* PtTe₁₆S₇O₅₆ (space group Pm): r²SCAN+rVV10 volume 14.3 Å³ per atom